When Cd2SSe (R3m) is calculated with PET-OMAD-S (machine-learned potential), the bulk modulus is 55 GPa. We ran r²SCAN on ScGaO3 (R32) and found that its bulk modulus is 209 GPa.